Crystal; Space group; Case; Method; Calculated smallest direct gap [eV]; measured
zinc-blende BeSe; F-43m, No. 216; -; HSE06@PBE; 5.449; smallest direct gap 5.5 eV (zincblende, direct gap at zone centre)
LiRhO2; R-3m, No. 166; in the LiCoO2 lattice; mBJ; 3.114; -
HgBr2; R-3m, No. 166; in the CdBr2 lattice; PBE+D3(BJ); 1.703; unstrained HgBr2 (Cmc21): band gap 3.6 eV
LiF; Fm-3m, No. 225; (111) plane strained biaxially by -0.5%; revPBE; 9.475; unstrained LiF (Fm-3m): band gap 13.7 eV (single crystal, optical absorption)